compound, symmetry, functional, theoretical smallest direct gap [eV]
Cu2CdZrS2Se2, Fmm2, MS-PBEl, 1.117
Pb2AlTaO6, Fm-3m, LDA, 2.644